crystal; symmetry; case; theory; remark; enthalpy of formation [eV per atom]
MoReS4; Pm, No. 6; atomically thin sheet, thickness 1 layer; HSE06+D3(BJ); doubtful: it includes the strain energy of another functional's geometry; -0.66
Ba2In; Pnma; -; vdW-DF-cx; doubtful: it includes the strain energy of another functional's geometry; -0.42
SScSe; P-1, No. 2; -; SevenNet-l3i5 (machine-learned potential); -; -1.48
Cu5Sc; F-43m, No. 216; -; hybrid DFT (HSE06); doubtful: it includes the strain energy of another functional's geometry; -0.14
Au7Sb3; C2/m, No. 12; -; DFT (r2SCAN); -; 0.07
N5V4; I4/m, No. 87; -; DFT (PBEsol); -; -1.14
ordered HgS0.4Se0.6; Cm, No. 8; -; DFT (r2SCAN); doubtful; -0.22
GaMgZn; P-6m2, No. 187; -; MS-PBEl; doubtful: it includes the strain energy of another functional's geometry; -0.13
CaI4Tl2; C2/m, No. 12; -; hybrid DFT (HSE06); doubtful: it includes the strain energy of another functional's geometry; -1.22
CrRhTi2; P4/mmm, No. 123; -; DFT (PBEsol); -; -0.48
Zr2SO3I4; P1; -; DFT (LDA); doubtful: it includes the strain energy of another functional's geometry; -1.73
Mg6Ga5Al; Immm; -; r2SCAN+D3(BJ)+SOC; doubtful: it includes the strain energy of another functional's geometry; -0.12
BCo6Ta2; Fm-3m, No. 225; -; SOGGA; doubtful: it includes the strain energy of another functional's geometry; -0.37
Sr2CaIn2As4; C2/m; -; LAK; doubtful: it includes the strain energy of another functional's geometry; -0.93
AlGaIn6S2Se6; P1, No. 1; -; optB88-vdW; doubtful: it includes the strain energy of another functional's geometry; -0.60
Hf5W; Cmmm, No. 65; -; DFT (r2SCAN); -; 0.09
Al6GaInN8; P3m1, No. 156; -; DFT (PBEsol); -; -1.17
AsGaInSb; P2221, No. 17; -; r2SCAN+rVV10+SOC; doubtful: it includes the strain energy of another functional's geometry; -0.25
CdCu2In2Se5; Cm, No. 8; -; hybrid DFT (HSE06); doubtful: it includes the strain energy of another functional's geometry; -0.61
Sn3CdS4; Pm-3m; -; DFT (PBEsol); -; -0.46
Ag3Pt; P-6m2, No. 187; -; PET-MAD-S 1.6 (machine-learned potential); -; -0.02
Sc2Ni3Zn; P63/mmc; -; hybrid DFT (HSE06); doubtful: it includes the strain energy of another functional's geometry; -0.45
W2SnS4Se2; Cm; -; rev-vdW-DF2; -; -0.50
Nb6PdPt3Ta6; R3, No. 146; -; MACE-MPA-0 (machine-learned potential); -; -0.35